First-principles data

SrCrMn2F8 (Cmmm, #65) | HSEsol (remark: not the ground state) | net spin moment 1.17 μB/atom
ErIr2Si2 (I4/mmm) | PBEsol | cell length a 4.038 Å | lattice constant c 9.907 Å
Fe8Si (I4/mmm, #139), (101) face, film 9.3 angstroms in thickness | PBEsol | density of states within about 0.2 eV of the Fermi energy 1.026 states/eV per atom | electron spin polarization in an energy window around E_F -22.65 % | largest on-site spin moment 2.706 Bohr magnetons
Hf2Ag7Au (Amm2) | r2SCAN | density of states within about 0.4 eV of the Fermi energy 0.510 states/eV per atom | enthalpy of mixing ΔH_mix from the I4/mmm end members HfAu4 and HfAg4 13.80 meV per atom
Zr4Pd2BiSb5 (I-42m) | PBEsol (remark: doubtful) | enthalpy of mixing ΔH_mix from the P-4m2 end members Zr2PdSb3 and Zr2PdBi3 18.43 meV per atom
gamma-Nb4N3 (I4/mmm, #139) | r2SCAN | cell length a 4.396 Å | lattice constant c 8.616 Å; vs observed: a = 4.386, c = 8.683 Å (γ)
Sc3RuPd2 (P4/mmm, #123) | PET-OMAD-S (machine-learned potential) | G_Hill 45.49 GPa | E_VRH 121.3 GPa | elastic stiffness coefficient c11 188.5 GPa | elastic stiffness coefficient c12 80.35 GPa | elastic stiffness coefficient c13 99.37 GPa | elastic stiffness coefficient c33 154.6 GPa
Ba2AuO2F (R-3m) | r2SCAN | elastic stiffness coefficient c44 12.45 GPa | ν_VRH 0.386 | polycrystalline P-wave velocity 3.079 km s⁻¹ | transverse acoustic velocity v_T in polycrystalline form 1.326 km s⁻¹ | Debye temperature from elastic wave velocities 158.5 K
Zn2SnGeAs4 (I-4) | HSE06 | cell length a 5.792 Å | lattice constant c 11.51 Å | ρ 5.348 g cm⁻³ | average nearest-neighbor distance 2.477 Å | separation of the closest pair of atoms 2.450 Å
Cs2TaBr2Cl2I2 (Fmmm, #69) | r2SCAN-L | V/N 36.7 Å3/atom
InRhF6 (C2/m, #12), sheet, 3-layer-thick film | HSE06+D3 | cleaving energy 0.22 J/m²
CdSn3Zn2O6 (Pm, #6), S_O center (site 3 of 6), 1/12 substitution | GW (G0W0@r2SCAN) | calculated largest spacing between adjacent energy levels near the Fermi level 0.959 eV | calculated occupied-unoccupied gap 0.959 eV
HgC4N2H4Br2 (C2/m), (100) surface, 6.0 Å film | MS2 | ionization energy 5.85 eV
Nb2Ti3C5 (C2/m), (100) surface, 8.9 Å film | PBEsol | γ_surf 4.00 J/m²
In2AlAs2Sb (Cm), (010) surface, 6.5 Å film | HSE12 | electron affinity 4.35 eV
PtAuGa2 (P-3m1, #164), Pd_Au center, 1/9 substitution | HSE06 | ΔE_sub -0.99 eV